[HSE06] Ca₂CdO₂I₂ in C2/m, monoclinic: calculated band gap = 3.7 eV